Calculated properties

## InAlP2:Si (space group P-4m2) with Si substituting 3.12% of P, [Si_P] = 6.8×10²⁰ cm⁻³, ordered alloy supercell, periodic charge-neutral doping, pristine r2SCAN lattice constants, SOC not included
r2SCAN results
remark: not checked against measurements; its carriers are neither clearly free nor bound; the valence band edge is ill-defined
doping-induced energy shift of the lowest VBM sublevel, minority spin: -0.254 eV
spectral weight of the lowest sublevel of the split VB edge for minority spin: 22 %
ΔE on doping, 2nd-lowest split VBM level (minority spin): 0.101 eV
minority-spin spectral weight of the second-lowest level of the split valence band edge: 46 %
shift of the third-lowest sublevel of the split valence band maximum upon doping, minority-spin channel: 0.437 eV
percentage spectral weight of the third-lowest split VBM level, minority spin: 27 %

## bare Ni(111), etch step CH3F(g) → CH3 (on 3 Ni) + F (on 3 Ni) (CH3F breaking its C-F bond), 0.83 nm² cell
r²SCAN+rVV10 results
zero-point correction to the activation barrier from the adsorbed state: -0.13 eV
ZPE(TS) − ZPE(separated reactants): -0.10 eV
ZPE correction to the adsorption energy before reaction: 0.03 eV
ΔZPE of reaction (separated reactants → product): -0.10 eV